{"formula": "Fe1 Ir3", "sg": "Pm-3m, No. 221", "case": "uniaxially strained by +1.6% along [001], zero transverse strain", "xc": "DFT (LDA)", "DOS within ~0.4 eV of E_F [states/eV per atom]": 1.123, "maximum local spin moment [μB]": 2.246}